Computed values

At the DFT (r2SCAN) level, an O atom (bonded to 2 Ga and 1 Zn; 3.37 Å from the defect) at interstitial H (charge -1; as H on metal; nearest metals Zn at 1.7 Å, Ga at 1.7 Å, Zn at 2.6 Å, Ga at 3.2 Å and In at 3.3 Å) in amorphous In-Ga-Zn-O (In:Ga:Zn = 1:1:2) (remark: not checked against measurements; a learned potential made the glass; usually not the lowest form at this charge; includes a lasting rearrangement of the glass; without the cell's charged background, about 0.2 eV higher per unit of positive charge; with the core hole its sign may differ) shows an O 1s binding energy shift in the initial-state approximation, relative to the O mean in the pristine film of 0.01 eV and an initial-state contribution to the O 1s binding energy shift, referenced to the same atom with no defect present of -0.56 eV.

According to DFT (r2SCAN), an O atom (bonded to 3 In and 1 Ga; 3.66 Å from the defect) at an O vacancy (charge +2; the missing O was bonded to 2 In, 1 Ga and 1 Zn; nearest metals In at 2.5 Å, Zn at 2.5 Å, In at 2.6 Å, Ga at 3.1 Å and Ga at 3.1 Å) in amorphous In-Ga-Zn oxide (In:Ga:Zn = 3:2:1) (remark: not checked against measurements; a learned potential made the glass; without the cell's charged background, about 0.2 eV higher per unit of positive charge; with the core hole its sign may differ) has an O 1s binding energy shift in the initial-state approximation, relative to the O mean in the pristine film of -0.05 eV and an initial-state contribution to the O 1s binding energy shift, referenced to the same atom with no defect present of 0.03 eV.

At the DFT (r2SCAN) level, an O atom (bonded to 1 In and 2 Ga; to 2 In and 2 Ga without the defect; 3.32 Å from the defect) at interstitial H (charge -1; as a hydroxyl; nearest metals In at 2.4 Å, Ga at 2.4 Å, Ga at 2.5 Å, Ga at 2.8 Å and Ga at 3.1 Å) in amorphous In-Ga oxide (In:Ga = 1:1) (remark: not checked against measurements; a learned potential made the glass; it may ionize in a larger cell; metals trap two of the electrons, and in HSE06 such forms are almost never as stable as charge +1; without the cell's charged background, about 0.2 eV higher per unit of positive charge; with the core hole its sign may differ) shows an O 1s binding energy shift in the initial-state approximation, relative to the O mean in the pristine film of 0.12 eV and an initial-state contribution to the O 1s binding energy shift, referenced to the same atom with no defect present of -0.54 eV.

According to DFT (r2SCAN), an O atom (bonded to 3 In; to 4 In without the defect; 2.99 Å from the defect) at interstitial H (charge -1; as a hydroxyl; nearest metals In at 2.6 Å, In at 2.6 Å, In at 2.8 Å, In at 2.9 Å and In at 3.3 Å) in a-InGaO (In:Ga = 2:1) (remark: not checked against measurements; a learned potential made the glass; metals trap two of the electrons, and in HSE06 such forms are almost never as stable as charge +1; without the cell's charged background, about 0.2 eV higher per unit of positive charge; with the core hole its sign may differ) has an O 1s binding energy shift in the initial-state approximation, relative to the O mean in the pristine film of -0.04 eV and an initial-state contribution to the O 1s binding energy shift, referenced to the same atom with no defect present of -0.65 eV.

At the DFT (r2SCAN) level, an O atom (bonded to 4 In; 3.43 Å from the defect) at interstitial H (charge +1; as a hydroxyl; nearest metals Zn at 2.4 Å, Ga at 2.4 Å, In at 2.6 Å, In at 2.6 Å and In at 2.7 Å) in amorphous In-Ga-Zn-O (In:Ga:Zn = 1:2:1) (remark: not checked against measurements; a learned potential made the glass; without the cell's charged background, about 0.2 eV higher per unit of positive charge; with the core hole its sign may differ) shows an O 1s binding energy shift in the initial-state approximation, relative to the O mean in the pristine film of 0.23 eV and an initial-state contribution to the O 1s binding energy shift, referenced to the same atom with no defect present of 0.22 eV.

According to DFT (r2SCAN), an O atom (bonded to 4 In; 3.07 Å from the defect) at an O vacancy with one H 3.3 Å away (charge -1; as H on metal; the missing O was bonded to 3 In; the metals nearest to the vacant site are In at 1.4 Å, In at 1.9 Å, In at 2.3 Å, In at 3.1 Å and In at 3.8 Å) in In₂O₃ with an amorphous structure (remark: not checked against measurements; a learned potential made the glass; metals trap two of the electrons, and in HSE06 such forms are almost never as stable as charge +1; without the cell's charged background, about 0.2 eV higher per unit of positive charge; with the core hole its sign may differ) has an O 1s binding energy shift in the initial-state approximation, relative to the O mean in the pristine film of 0.24 eV and an initial-state contribution to the O 1s binding energy shift, referenced to the same atom with no defect present of 0.04 eV.

According to DFT (r2SCAN), an O atom (bonded to 1 Ga and 2 Zn; 2.81 Å from the defect) at an O vacancy holding one H (charge -1; as H on metal; the missing O was bonded to 2 Ga and 1 Zn; nearest metals Ga at 1.9 Å, Zn at 2.1 Å, Ga at 2.6 Å, Zn at 3.0 Å and Zn at 3.1 Å) in a-GaZnO (Ga:Zn = 1:1) (remark: not checked against measurements; a learned potential made the glass; metals trap two of the electrons; without the cell's charged background, about 0.2 eV higher per unit of positive charge; with the core hole its sign may differ) has an O 1s binding energy shift in the initial-state approximation, relative to the O mean in the pristine film of -0.56 eV and an initial-state contribution to the O 1s binding energy shift, referenced to the same atom with no defect present of -0.06 eV.

At the DFT (r2SCAN) level, an O atom (bonded to 4 In; to 3 In without the defect; 2.78 Å from the defect) at an O vacancy (charge +2; the missing O was bonded to 4 In; nearest metals In at 2.4 Å, In at 2.4 Å, In at 2.6 Å, In at 2.7 Å and In at 3.6 Å) in a-InZnO (In:Zn = 5:1) (remark: not checked against measurements; a learned potential made the glass; without the cell's charged background, about 0.2 eV higher per unit of positive charge; with the core hole its sign may differ) shows an O 1s binding energy shift in the initial-state approximation, relative to the O mean in the pristine film of 0.56 eV and an initial-state contribution to the O 1s binding energy shift, referenced to the same atom with no defect present of 0.58 eV.

According to DFT (r2SCAN), an O atom (bonded to 3 Ga; 3.62 Å from the defect) at an O vacancy holding one H (charge -1; as H on metal; the missing O was bonded to 1 In and 2 Ga; nearest metals Ga at 1.8 Å, In at 2.1 Å, Ga at 2.4 Å, In at 3.0 Å and Ga at 3.6 Å) in a-InGaO (In:Ga = 1:2) (remark: not checked against measurements; a learned potential made the glass; it may ionize in a larger cell; metals trap two of the electrons, and in HSE06 such forms are almost never as stable as charge +1; without the cell's charged background, about 0.2 eV higher per unit of positive charge; with the core hole its sign may differ) has an O 1s binding energy shift in the initial-state approximation, relative to the O mean in the pristine film of 0.30 eV and an initial-state contribution to the O 1s binding energy shift, referenced to the same atom with no defect present of -0.25 eV.

At the DFT (r2SCAN) level, an O atom (bonded to 3 In and 1 Zn; 3.00 Å from the defect) at an O vacancy (charge +2; the missing O was bonded to 2 In and 2 Zn; nearest metals Zn at 2.1 Å, Zn at 2.5 Å, In at 2.5 Å, Zn at 2.9 Å and In at 2.9 Å) in a-InZnO (In:Zn = 1:3) (remark: not checked against measurements; a learned potential made the glass; includes a lasting rearrangement of the glass; without the cell's charged background, about 0.2 eV higher per unit of positive charge; with the core hole its sign may differ) shows an O 1s binding energy shift in the initial-state approximation, relative to the O mean in the pristine film of 0.20 eV and an initial-state contribution to the O 1s binding energy shift, referenced to the same atom with no defect present of -0.09 eV.

At the DFT (r2SCAN) level, an O atom (bonded to 1 In and 2 Ga; 2.60 Å from the defect) at an O vacancy with one H 2.1 Å away (charge -1; as H on metal; the missing O was bonded to 1 In and 2 Ga; the metals nearest to the vacant site are Ga at 1.6 Å, Ga at 1.6 Å, In at 2.3 Å, Ga at 3.5 Å and Ga at 3.8 Å) in amorphous In-Ga-Zn-O (In:Ga:Zn = 2:3:1) (remark: not checked against measurements; a learned potential made the glass; metals trap two of the electrons, and in HSE06 such forms are almost never as stable as charge +1; without the cell's charged background, about 0.2 eV higher per unit of positive charge; with the core hole its sign may differ) shows an O 1s binding energy shift in the initial-state approximation, relative to the O mean in the pristine film of 0.03 eV and an initial-state contribution to the O 1s binding energy shift, referenced to the same atom with no defect present of -0.12 eV.

According to DFT (r2SCAN), an O atom (bonded to 1 Ga and 3 Zn; 2.89 Å from the defect) at interstitial H (charge -1; as H on metal; nearest metals Ga at 1.5 Å, Ga at 2.6 Å, Zn at 2.9 Å, Zn at 3.0 Å and Ga at 3.1 Å) in amorphous Ga-Zn oxide (Ga:Zn = 1:2) (remark: not checked against measurements; a learned potential made the glass; usually not the lowest form at this charge; includes a lasting rearrangement of the glass; without the cell's charged background, about 0.2 eV higher per unit of positive charge; with the core hole its sign may differ) has an O 1s binding energy shift in the initial-state approximation, relative to the O mean in the pristine film of -0.02 eV and an initial-state contribution to the O 1s binding energy shift, referenced to the same atom with no defect present of -0.58 eV.

According to DFT (r2SCAN), an O atom (bonded to 1 In and 2 Ga; 3.47 Å from the defect) at two interstitial H from a split H2 (charge 0; as one H on metal and a hydroxyl; the metals nearest to either H are Zn at 1.7 Å, Zn at 1.7 Å, Zn at 2.3 Å, Ga at 2.4 Å and Ga at 2.6 Å) in a-InGaZnO₄ at a low density of 5.53 g/cm³ (remark: not checked against measurements; a learned potential made the glass; with the core hole its sign may differ) has an O 1s binding energy shift in the initial-state approximation, relative to the O mean in the pristine film of -0.01 eV and an initial-state contribution to the O 1s binding energy shift, referenced to the same atom with no defect present of -0.12 eV.

At the DFT (r2SCAN) level, an O atom (bonded to 3 Ga; 2.54 Å from the defect) at an O vacancy (charge +2; the missing O was bonded to 4 Ga; nearest metals Ga at 2.0 Å, Ga at 2.1 Å, Ga at 2.5 Å, Ga at 2.7 Å and Ga at 3.1 Å) in Ga₂O₃ with an amorphous structure (remark: not checked against measurements; a learned potential made the glass; without the cell's charged background, about 0.2 eV higher per unit of positive charge; with the core hole its sign may differ) shows an O 1s binding energy shift in the initial-state approximation, relative to the O mean in the pristine film of 0.34 eV and an initial-state contribution to the O 1s binding energy shift, referenced to the same atom with no defect present of 0.39 eV.

At the DFT (r2SCAN) level, an O atom (bonded to 2 In and 2 Zn; 2.80 Å from the defect) at an O vacancy holding two H (charge +2; as one H on metal and a hydroxyl; the missing O was bonded to 1 In and 3 Zn; nearest metals Zn at 1.9 Å, Zn at 2.0 Å, In at 2.2 Å, Zn at 2.2 Å and Zn at 2.8 Å) in amorphous In-Zn oxide (In:Zn = 1:2) (remark: not checked against measurements; a learned potential made the glass; without the cell's charged background, about 0.2 eV higher per unit of positive charge; with the core hole its sign may differ) shows an O 1s binding energy shift in the initial-state approximation, relative to the O mean in the pristine film of 0.16 eV and an initial-state contribution to the O 1s binding energy shift, referenced to the same atom with no defect present of 0.03 eV.

At the DFT (r2SCAN) level, an O atom (bonded to 1 In and 2 Ga; 2.22 Å from the defect) at an O vacancy holding one H (charge -1; as H on metal; the missing O was bonded to 1 In and 2 Ga; nearest metals Ga at 1.3 Å, Ga at 1.8 Å, In at 2.4 Å, Ga at 3.1 Å and Ga at 3.6 Å) in a-InGaO (In:Ga = 1:5) (remark: not checked against measurements; a learned potential made the glass; the structure isn't a minimum in HSE06; it may ionize in a larger cell; metals trap two of the electrons, and in HSE06 such forms are almost never as stable as charge +1; without the cell's charged background, about 0.2 eV higher per unit of positive charge; with the core hole its sign may differ) shows an O 1s binding energy shift in the initial-state approximation, relative to the O mean in the pristine film of -0.68 eV and an initial-state contribution to the O 1s binding energy shift, referenced to the same atom with no defect present of -0.29 eV.

According to DFT (r2SCAN), an O atom (bonded to 4 Zn; 3.47 Å from the defect) at an O vacancy (charge 0; the missing O was bonded to 1 Ga and 2 Zn; nearest metals Ga at 1.4 Å, Zn at 1.5 Å, Zn at 2.1 Å, Zn at 3.1 Å and In at 3.5 Å) in amorphous In-Ga-Zn-O (In:Ga:Zn = 2:1:3) (remark: not checked against measurements; a learned potential made the glass; with the core hole its sign may differ) has an O 1s binding energy shift in the initial-state approximation, relative to the O mean in the pristine film of -0.27 eV and an initial-state contribution to the O 1s binding energy shift, referenced to the same atom with no defect present of -0.01 eV.

At the DFT (r2SCAN) level, an O atom (bonded to 3 Ga; 2.93 Å from the defect) at interstitial H (charge +1; as a hydroxyl; nearest metals Ga at 2.3 Å, Ga at 2.6 Å, Ga at 2.7 Å, Ga at 3.1 Å and Ga at 3.3 Å) in a-GaZnO (Ga:Zn = 2:1) (remark: not checked against measurements; a learned potential made the glass; includes a lasting rearrangement of the glass; without the cell's charged background, about 0.2 eV higher per unit of positive charge; with the core hole its sign may differ) shows an O 1s binding energy shift in the initial-state approximation, relative to the O mean in the pristine film of 0.66 eV and an initial-state contribution to the O 1s binding energy shift, referenced to the same atom with no defect present of 0.09 eV.

At the DFT (r2SCAN) level, an O atom (bonded to 4 In; 3.38 Å from the defect) at an O vacancy with one H 2.5 Å away (charge -1; as H on metal; the missing O was bonded to 3 In and 1 Ga; the metals nearest to the vacant site are Ga at 1.6 Å, In at 2.1 Å, In at 2.2 Å, In at 2.4 Å and In at 3.6 Å) in amorphous In-Ga-Zn-O (In:Ga:Zn = 10:1:1) (remark: not checked against measurements; a learned potential made the glass; the structure isn't a minimum in HSE06; metals trap two of the electrons, and in HSE06 such forms are almost never as stable as charge +1; without the cell's charged background, about 0.2 eV higher per unit of positive charge; with the core hole its sign may differ) shows an O 1s binding energy shift in the initial-state approximation, relative to the O mean in the pristine film of 0.20 eV and an initial-state contribution to the O 1s binding energy shift, referenced to the same atom with no defect present of 0.10 eV.

According to DFT (r2SCAN), an O atom (bonded to 3 In and 1 Zn; 2.59 Å from the defect) at an O vacancy with one H 2.0 Å away (charge -1; as H on metal; the missing O was bonded to 1 In, 1 Ga and 1 Zn; the metals nearest to the vacant site are Zn at 1.6 Å, Ga at 1.7 Å, In at 2.3 Å, Zn at 3.4 Å and In at 3.4 Å) in amorphous In-Ga-Zn-O (In:Ga:Zn = 5:1:6) (remark: not checked against measurements; a learned potential made the glass; it may ionize in a larger cell; metals trap two of the electrons, and in HSE06 such forms are almost never as stable as charge +1; without the cell's charged background, about 0.2 eV higher per unit of positive charge; with the core hole its sign may differ) has an O 1s binding energy shift in the initial-state approximation, relative to the O mean in the pristine film of 0.39 eV and an initial-state contribution to the O 1s binding energy shift, referenced to the same atom with no defect present of -0.29 eV.

At the DFT (r2SCAN) level, an O atom (bonded to 2 Ga and 1 Zn; 3.04 Å from the defect) at interstitial H (charge -1; as a hydroxyl; nearest metals Ga at 2.4 Å, Zn at 2.5 Å, Zn at 2.5 Å, Ga at 2.6 Å and Ga at 2.7 Å) in a-GaZnO (Ga:Zn = 5:1) (remark: not checked against measurements; a learned potential made the glass; metals trap two of the electrons; includes a lasting rearrangement of the glass; without the cell's charged background, about 0.2 eV higher per unit of positive charge; with the core hole its sign may differ) shows an O 1s binding energy shift in the initial-state approximation, relative to the O mean in the pristine film of -0.36 eV and an initial-state contribution to the O 1s binding energy shift, referenced to the same atom with no defect present of -0.55 eV.

At the DFT (r2SCAN) level, an O atom (neighbours Ga at 1.86 Å (which has 4 O), In at 2.06 Å (6 O), In at 2.17 Å (6 O); 3.73 Å from the defect) at an O vacancy with one H 4.1 Å away (charge -1; as H on metal; the missing O was bonded to 3 In and 1 Ga; the metals nearest to the vacant site are In at 1.6 Å, In at 1.7 Å, In at 2.5 Å, In at 3.3 Å and In at 3.4 Å) in amorphous In-Ga-Zn oxide (In:Ga:Zn = 4:1:1) (remark: not checked against measurements; a learned potential made the glass; it may ionize in a larger cell; metals trap two of the electrons, and in HSE06 such forms are almost never as stable as charge +1; without the cell's charged background, about 0.2 eV higher per unit of positive charge; with the core hole its sign may differ) shows an O 1s binding energy shift in the initial-state approximation, relative to the O mean in the pristine film of -0.55 eV and an initial-state contribution to the O 1s binding energy shift, referenced to the same atom with no defect present of -0.92 eV.

At the DFT (r2SCAN) level, an O atom (bonded to 1 Ga and 3 Zn; 3.64 Å from the defect) at an O vacancy holding two H (charge +2; as one H on metal and a hydroxyl; the missing O was bonded to 2 Ga and 1 Zn; nearest metals Ga at 1.7 Å, Zn at 2.0 Å, Ga at 2.9 Å, Zn at 3.0 Å and Ga at 3.3 Å) in a-GaZnO (Ga:Zn = 1:5) (remark: not checked against measurements; a learned potential made the glass; without the cell's charged background, about 0.2 eV higher per unit of positive charge; with the core hole its sign may differ) shows an O 1s binding energy shift in the initial-state approximation, relative to the O mean in the pristine film of 0.24 eV and an initial-state contribution to the O 1s binding energy shift, referenced to the same atom with no defect present of 0.16 eV.

According to DFT (r2SCAN), an O atom (bonded to 2 In, 1 Ga and 1 Zn; 3.55 Å from the defect) at interstitial H (charge -1; as a hydroxyl; nearest metals Ga at 2.3 Å, Ga at 2.5 Å, Ga at 2.6 Å, Zn at 2.6 Å and In at 2.6 Å) in amorphous In-Ga-Zn-O (In:Ga:Zn = 2:1:2) (remark: not checked against measurements; a learned potential made the glass; metals trap two of the electrons, and in HSE06 such forms are almost never as stable as charge +1; includes a lasting rearrangement of the glass; without the cell's charged background, about 0.2 eV higher per unit of positive charge; with the core hole its sign may differ) has an O 1s binding energy shift in the initial-state approximation, relative to the O mean in the pristine film of -0.47 eV and an initial-state contribution to the O 1s binding energy shift, referenced to the same atom with no defect present of -0.04 eV.

At the DFT (r2SCAN) level, an O atom (bonded to 2 In and 1 Ga; 2.95 Å from the defect) at interstitial H (charge -1; as H on metal; nearest metals In at 1.8 Å, In at 2.3 Å, In at 2.7 Å, In at 3.0 Å and Ga at 3.2 Å) in amorphous In-Ga-Zn-O (In:Ga:Zn = 3:1:1) (remark: not checked against measurements; a learned potential made the glass; usually not the lowest form at this charge; without the cell's charged background, about 0.2 eV higher per unit of positive charge; with the core hole its sign may differ) shows an O 1s binding energy shift in the initial-state approximation, relative to the O mean in the pristine film of -0.49 eV and an initial-state contribution to the O 1s binding energy shift, referenced to the same atom with no defect present of -0.22 eV.

At the DFT (r2SCAN) level, an O atom (bonded to 1 In, 1 Ga and 1 Zn; to 1 In, 1 Ga and 2 Zn without the defect; 1.60 Å from the defect) at interstitial H (charge -1; as a hydroxyl; nearest metals Zn at 2.3 Å, Zn at 2.7 Å, Zn at 2.7 Å, Ga at 2.8 Å and In at 2.8 Å) in amorphous In-Ga-Zn oxide (In:Ga:Zn = 1:1:4) (remark: not checked against measurements; a learned potential made the glass; metals trap two of the electrons, and in HSE06 such forms are almost never as stable as charge +1; includes a lasting rearrangement of the glass; without the cell's charged background, about 0.2 eV higher per unit of positive charge; with the core hole its sign may differ) shows an O 1s binding energy shift in the initial-state approximation, relative to the O mean in the pristine film of 0.12 eV and an initial-state contribution to the O 1s binding energy shift, referenced to the same atom with no defect present of -0.28 eV.

According to DFT (r2SCAN), an O atom (of a hydroxyl; neighbours Zn at 2.00 Å (which has 4 O), In at 2.26 Å (5 O), In at 2.40 Å (5 O); H at 0.983 Å; 0.98 Å from the defect) at interstitial H (charge +1; as a hydroxyl; nearest metals Zn at 2.6 Å, In at 2.7 Å, In at 3.0 Å, In at 3.0 Å and In at 3.0 Å) in amorphous In-Ga-Zn oxide (In:Ga:Zn = 2:1:1) (remark: not checked against measurements; a learned potential made the glass; includes a lasting rearrangement of the glass; without the cell's charged background, about 0.2 eV higher per unit of positive charge; with the core hole its sign may differ) has an O 1s binding energy shift in the initial-state approximation, relative to the O mean in the pristine film of 0.69 eV and an initial-state contribution to the O 1s binding energy shift, referenced to the same atom with no defect present of 0.81 eV.

At the DFT (r2SCAN) level, an O atom (of a hydroxyl; neighbours Ga at 1.92 Å (which has 3 O), Zn at 2.09 Å (4 O), Zn at 2.11 Å (4 O); H at 0.984 Å; 0.98 Å from the defect) at an O vacancy holding two H (charge +2; as one H on metal and a hydroxyl; the missing O was bonded to 1 Ga and 3 Zn; nearest metals Ga at 1.6 Å, Zn at 2.1 Å, Zn at 2.1 Å, Zn at 2.6 Å and In at 3.4 Å) in amorphous In-Ga-Zn-O (In:Ga:Zn = 1:3:6) (remark: not checked against measurements; a learned potential made the glass; without the cell's charged background, about 0.2 eV higher per unit of positive charge; with the core hole its sign may differ) shows an O 1s binding energy shift in the initial-state approximation, relative to the O mean in the pristine film of 1.43 eV and an initial-state contribution to the O 1s binding energy shift, referenced to the same atom with no defect present of 1.62 eV.

According to DFT (r2SCAN), an O atom (bonded to 2 In and 2 Zn; 3.75 Å from the defect) at an O vacancy holding two H (charge +2; as one H on metal and a hydroxyl; the missing O was bonded to 4 In; nearest metals In at 1.9 Å, In at 2.0 Å, In at 2.4 Å, In at 2.6 Å and In at 3.3 Å) in a-InZnO (In:Zn = 2:1) (remark: not checked against measurements; a learned potential made the glass; includes a lasting rearrangement of the glass; without the cell's charged background, about 0.2 eV higher per unit of positive charge; with the core hole its sign may differ) has an O 1s binding energy shift in the initial-state approximation, relative to the O mean in the pristine film of 0.43 eV and an initial-state contribution to the O 1s binding energy shift, referenced to the same atom with no defect present of 0.01 eV.

At the DFT (r2SCAN) level, an O atom (bonded to 4 Zn; 2.97 Å from the defect) at an O vacancy (charge +2; the missing O was bonded to 4 Zn; nearest metals Zn at 1.9 Å, Zn at 2.2 Å, Zn at 2.5 Å, Zn at 2.5 Å and Zn at 3.3 Å) in a-InZnO (In:Zn = 1:5) (remark: not checked against measurements; a learned potential made the glass; without the cell's charged background, about 0.2 eV higher per unit of positive charge; with the core hole its sign may differ) shows an O 1s binding energy shift in the initial-state approximation, relative to the O mean in the pristine film of 0.88 eV and an initial-state contribution to the O 1s binding energy shift, referenced to the same atom with no defect present of 0.21 eV.

At the DFT (r2SCAN) level, an O atom (bonded to 3 In and 1 Zn; 3.96 Å from the defect) at interstitial H (charge +1; as a hydroxyl; nearest metals In at 2.6 Å, In at 2.7 Å, In at 2.7 Å, In at 2.8 Å and In at 2.9 Å) in a-InZnO (In:Zn = 1:1) (remark: not checked against measurements; a learned potential made the glass; without the cell's charged background, about 0.2 eV higher per unit of positive charge; with the core hole its sign may differ) shows an O 1s binding energy shift in the initial-state approximation, relative to the O mean in the pristine film of 0.20 eV and an initial-state contribution to the O 1s binding energy shift, referenced to the same atom with no defect present of 0.03 eV.

At the DFT (r2SCAN) level, an O atom (bonded to 4 In; 3.61 Å from the defect) at an O vacancy holding one H (charge -1; as H on metal; the missing O was bonded to 2 In and 2 Zn; nearest metals In at 1.7 Å, In at 2.0 Å, Zn at 2.3 Å, Zn at 2.9 Å and Ga at 3.6 Å) in amorphous In-Ga-Zn-O (In:Ga:Zn = 5:1:3) (remark: not checked against measurements; a learned potential made the glass; it may ionize in a larger cell; metals trap two of the electrons, and in HSE06 such forms are almost never as stable as charge +1; without the cell's charged background, about 0.2 eV higher per unit of positive charge; with the core hole its sign may differ) shows an O 1s binding energy shift in the initial-state approximation, relative to the O mean in the pristine film of -0.28 eV and an initial-state contribution to the O 1s binding energy shift, referenced to the same atom with no defect present of -0.14 eV.